Computed values

With r2SCAN, we obtain for brittle cleavage parallel to the (111) crystallographic plane of beryllium selenide (BeSe) (F-43m, cubic) (cut between atomic planes 2.24 Å apart, with Be outermost on one side and Se on the other) a max. atomic magnetic moment (rigid opening displacement δ = 2.6 Å) of 0.08 μ_B and a max. atomic magnetic moment (rigid opening displacement δ = 3.6 Å) of 0.11 μ_B. With r2SCAN, we obtain for (111) cleavage with Mn replacing Co atoms at the fracture plane in cobalt disilicide (CoSi₂) (Fm-3m, cubic) (fluorite-type structure, 2.05 Mn per nm² or 1 per 4 primitive cells of the plane, neutral cell, cut between atomic planes 1.53 Å apart, with Si outermost on both sides) a max. atomic magnetic moment (rigid opening displacement δ = 0.25 Å) of 2.04 μ_B, a max. atomic magnetic moment (rigid opening displacement δ = 0.45 Å) of 2.11 μ_B, a max. atomic magnetic moment (rigid opening displacement δ = 0.65 Å) of 2.13 μ_B, a max. atomic magnetic moment (rigid opening displacement δ = 0.9 Å) of 2.13 μ_B, a max. atomic magnetic moment (rigid opening displacement δ = 1.4 Å) of 2.16 μ_B and a max. atomic magnetic moment (rigid opening displacement δ = 2.2 Å) of 2.19 μ_B. With r2SCAN, we obtain for (111) cleavage with H occupying interstitial sites on the fracture plane in carbon (C) (Fd-3m, cubic) (9.12 H per nm² or 1 per 2 primitive cells of the plane, neutral cell, cut between atomic planes 1.54 Å apart) (remark: the guests' form in the crystal is probably only metastable) a max. atomic magnetic moment (rigid opening displacement δ = 0.25 Å) of 0.40 μ_B, a max. atomic magnetic moment (rigid opening displacement δ = 0.4 Å) of 0.44 μ_B, a max. atomic magnetic moment (rigid opening displacement δ = 0.45 Å) of 0.44 μ_B, a max. atomic magnetic moment (rigid opening displacement δ = 0.65 Å) of 0.47 μ_B, a max. atomic magnetic moment (rigid opening displacement δ = 0.9 Å) of 0.49 μ_B and a max. atomic magnetic moment (rigid opening displacement δ = 1.4 Å) of 0.51 μ_B. Calculations on brittle cleavage parallel to the (11-20) crystallographic plane of silicon dioxide (SiO₂) (P3₁21, trigonal) (α-quartz structure, a corrugated cut whose sides interlock by 1.05 Å, with O outermost on both sides) with r2SCAN (remark: may depend on the slab's thickness) yield a largest site magnetic moment with the two halves moved rigidly far apart of 0.49 μ_B. Calculations on an isolated 1.16 nm thick (0001) slab of Al₃Ir intermetallic (P6₃/mmc, hexagonal) (9 atomic layers, both faces Al-terminated and cut 1.32 Å above the next Al/Ir layer) with RPBE on rescaled r2SCAN geometries yield a largest local magnetic moment on any atom of 0.12 μ_B, a lowest site magnetic moment (largest moment taken as positive) of 0.00 μ_B and a summed site magnetic moments Σm_i per 12-atom cell of 0.45 μ_B.